Calculated properties

| compound | space group | case | method | calculated band-gap energy [eV] |
|---|---|---|---|---|
| HfPt2O6 | P-31m | - | TASK | 2.15 |
| ordered Cd0.2Mg0.8O | I-4m2 | shear strain of +4.5% between the [001] and [100] directions | r2SCAN | 2.35 |